First-principles data

At the PBEsol ΔSCF on r2SCAN+rVV10 geometries level, a surface Hf atom (bonded to 6 O, and to Cl of the adsorbate; 0.9 Å below the adsorbate-free surface's top heavy atom) beside the adsorbed product of the step SiMe3Cl → SiMe3* + Cl* on clean (-111)-oriented monoclinic HfO2 surface (θ = 0.76 nm⁻²) (remark: its lab check passed, but had no case like this; the product may have lower forms; less sure for a transition metal in a compound) shows a hafnium 4f7/2 core-electron binding energy shift (ΔCEBE) from the same level in the substrate of 0.15 eV.